Simulation summary

Within DD-PBE0 on HSE06 geometries, an interstitial iron atom in sapphire (Al2O3) (charge +1, spin 3/2, about Ci symmetry, nucleus: Fe with 6 O at 2.06 to 2.08 Å and 2 Al at 2.19 Å, part of the defect and with the most spin) (remark: transition-metal guests' couplings missed their lab check; the orbital term is left out, and may be large) is found to have an A_iso(⁵⁷Fe) of -23.4 MHz and an iron-57 axial hyperfine constant (A∥ − A_iso)/2 of -5.44 MHz.